Simulation summary

Calculations on trigonal LiOs2 (P-3m1, No. 164) with r2SCAN yield a bulk modulus B0 of 160 GPa.
With r²SCAN+rVV10, we obtain for cubic NaIn5Se4S4 (F-43m, No. 216) a bulk modulus B0 of 58 GPa.
With r2SCAN, we obtain for hexagonal LiNb3O2N2 (P63/mmc, No. 194) a bulk modulus B0 of 224 GPa.
With r2SCAN, we obtain for cubic MgCu (Pm-3m, No. 221) a bulk modulus B0 of 77 GPa.
With r²SCAN+rVV10, we obtain for hexagonal NaMn2CrO6 (P63/mcm, No. 193) a bulk modulus B0 of 71 GPa.
With r2SCAN, we obtain for rhombohedral Li3Ta2S4Cl (R-3m, No. 166) a bulk modulus B0 of 79 GPa.
Calculations on CaCo2B2 (Fddd) with PBE yield a bulk modulus B0 of 148 GPa.
With r²SCAN+rVV10, we obtain for orthorhombic Rb2Pt3Te4 (Fmmm, No. 69) a bulk modulus B0 of 24 GPa.
With r²SCAN+rVV10, we obtain for hexagonal KSnBi (P63mc, No. 186) a bulk modulus B0 of 23 GPa.
With r²SCAN+rVV10, we obtain for monoclinic KSbO2 (C2/c, No. 15) a bulk modulus B0 of 36 GPa.
With r2SCAN, we obtain for cubic ordered RhIn0.5Al0.5 (Fm-3m, No. 225) a bulk modulus B0 of 192 GPa.
Calculations on cubic MgTi2Tc (Fm-3m, No. 225) with r2SCAN yield a bulk modulus B0 of 140 GPa.